Q: What does r2SCAN + T-matrix and Boltzmann transport give for the Al_i defect in wurtzite gallium nitride (P6_3mc, No. 186) (charge +1, no free-carrier scattering, 1e20 defects/cm³, averaged over directions) (remark: this method missed its lab check on dopants that give free carriers; the defect's scattering is probably a little low)?
A: The lattice contribution to thermal conductivity at 300 K including boundary scattering with Lb = 20 nm is 14.6 W/(m·K), the lattice contribution to thermal conductivity at 300 K including boundary scattering with Lb = 100 nm is 29.5 W/(m·K) and the lattice contribution to thermal conductivity at 300 K including boundary scattering with Lb = 1000 nm is 49.7 W/(m·K).

Task: estimate the r2SCAN + T-matrix and Boltzmann transport result for the Ni_C defect in carbon (Fd-3m, No. 227) (charge +2, no free-carrier scattering, 1e20 defects/cm³) (remark: this method missed its lab check on dopants that give free carriers).
Answer: κL (300 K, defect mass perturbation only) 659 W/(m·K) and κ_lat at 300 K with the defect modeled as a pure force-constant perturbation 850 W/(m·K)